When a pair made of substitutional Mg on the Si site and substitutional Sn on the Si site in α-quartz silica in P3₂21, trigonal (total spin moment of 1 μB in the -1 charge state and 0 μB in the -2 charge state, with a metastable structure in the -2 charge state) is calculated with HISS (remark: such values missed their lab check), the emission width at 0 K (electron capture at charge -1) is 0.56 eV and the emission width at 0 K (hole capture at charge -2) is 0.51 eV.

When an O atom (bonded to 1 Ga and 2 Zn at 1.83 to 1.95 Å) in amorphous mixed oxide of indium, gallium and zinc in the atomic proportions 1:1:2 (pristine structure from quench run 4) is calculated with r2SCAN (remark: such values missed their lab check; a learned potential made the glass), the quadrupole coupling C_Q of ¹⁷O is 4.98 MHz and the field-gradient asymmetry η is 0.32.

We ran B2GP-PLYP-D3(BJ)//ωB97X-D3(BJ) on the gas-phase dissociation Te(CF3) → Te + CF3 (remark: not checked against measurements) and found that its bond dissociation energy at 0 K is 2.07 eV.

We ran LAK on r²SCAN geometries on an O atom (bonded to 2 In, 1 Ga and 1 Zn; to 2 In and 1 Ga without the defect; 3.58 Å from the defect) at interstitial H (charge +1; as a hydroxyl; nearest metals In at 2.6 Å, In at 2.7 Å, Zn at 3.0 Å, Zn at 3.6 Å and Zn at 3.8 Å) in amorphous InGaZnO4 of low density (4.75 g/cm³) (remark: such values missed their lab check; a learned potential made the glass) and found that its quadrupole coupling C_Q of ¹⁷O is -3.58 MHz.